crystal, symmetry, system, method, remark, result
MoO2Br2/Mo(321), -, -, detailed balance with unit sticking on RPBE//rev-vdW-DF2, "the same calculation in rev-vdW-DF2 missed its lab check on binding energies; some starts fell apart, so it may be short-lived", log10 k_des (s⁻¹) at 200 °C -28.1; log10 k_des (s⁻¹) at 300 °C -20.1; log10 k_des (s⁻¹) at 400 °C -14.5
amorphous Al2O3 with 7.2×10¹⁴ OH/cm², -, "MoCl5 adsorbed, 10 Pa gas pressure, 1.11 nm² cell", transition-state theory on HSE06-D3(BJ)//r²SCAN+rVV10, not checked against measurements; includes a rearrangement of the surface; one patch of a glass that a learned potential made; the reference surface relaxed to a lower form; the slab has a lower form, "log10 of the fractional coverage of physisorbed or chemisorbed intact molecules in equilibrium with the gas at 250 °C, not counting reactions 0.0"
CH3NH2(ads) → CH2NH2(ads) + H(ads) on Si-terminated IrSi(011) (axes b < a < c), -, -, harmonic transition-state theory on rev-vdW-DF2, this method missed its lab check on barriers, "decadic logarithm of the forward rate coefficient in s⁻¹ at 200 °C -3.0; decadic logarithm of the forward rate coefficient in s⁻¹ at 300 °C -0.4; decadic logarithm of the forward rate coefficient in s⁻¹ at 400 °C 1.4; lg(k_rev/s⁻¹) at 300 °C, site-normalised, unit coverages 3.1; log10 of the reactive sticking coefficient at 300 °C -4.1"
K2Cu5Te5, "Cmcm, #63", r2SCAN-optimized geometry with lattice parameters a < b < c, LAK + Boltzmann transport with a constant mean free path, "the same calculation in r2SCAN missed its lab check; without dispersion, so weakly bound layers or chains may lie too far apart; a component's sign depends on the scattering that is assumed; may not be converged; so anisotropic that a polycrystal's value can lie far from the mean; numerically unsure, as it hardly conducts in one direction", "normal Hall coefficient at 295 K (low field along a, negative for n-type conduction) -385 ×10⁻¹⁰ m³/C; ordinary low-field Hall coefficient RH for B ∥ b at 295 K (negative for electrons) 26.2 ×10⁻¹⁰ m³/C; ordinary weak-field Hall coefficient at 295 K with the field along the c axis (negative for electron-like carriers) 2.22 ×10⁻¹⁰ m³/C; ordinary ⟨RH⟩ (295 K, B → 0, orientation average) -119 ×10⁻¹⁰ m³/C"